{"compound": "ZrN (zirconium mononitride)", "space_group": "Fm-3m, #225", "system": "Ar_i diffusion, resting state: Ar_N + kicked-out N", "method": "r2SCAN meta-GGA", "remark": "not checked against measurements; the small cell strains the interstitial, raising its energy; the small cell strains the saddle, raising its energy", "migration barrier for diffusion in three dimensions (without zero-point energy) [eV]": 1.73, "migration barrier for diffusion in three dimensions (with zero-point energy) [eV]": 1.71}
{"compound": "ZrSi2 (zirconium disilicide)", "space_group": "Cmcm, #63", "system": "Ar_i diffusion, resting state: Ar_Si + kicked-out Si", "method": "RPBE on rescaled r2SCAN geometries", "remark": "not checked against measurements; the small cell strains the saddle, raising its energy; reaching this path from the most stable site may cost more", "migration barrier for diffusion in three dimensions (without zero-point energy) [eV]": 3.57, "migration barrier for diffusion in three dimensions (with zero-point energy from r2SCAN) [eV]": 3.56}
{"compound": "Ta2N (tantalum heminitride)", "space_group": "P-31m, #162", "system": "C_i diffusion, resting state: C_N + kicked-out N", "method": "r2SCAN+rVV10 on rescaled r2SCAN geometries", "remark": "not checked against measurements; the lowest interstitial has a host atom off its site, which may take a high barrier to reach; in the undisturbed crystal it would dissolve less, bind to vacancies more strongly and perhaps move faster; reaching this path from the most stable site may cost more", "migration barrier for diffusion in three dimensions (without zero-point energy) [eV]": 3.81, "migration barrier for diffusion in three dimensions (with zero-point energy from r2SCAN) [eV]": 3.77}
{"compound": "Co (cobalt metal)", "space_group": "P63/mmc, #194", "system": "F_i diffusion, ferromagnetically ordered", "method": "RPBE", "remark": "not checked against measurements", "migration barrier for diffusion in three dimensions (without zero-point energy) [eV]": 0.43, "migration barrier for diffusion in three dimensions (with zero-point energy) [eV]": 0.42}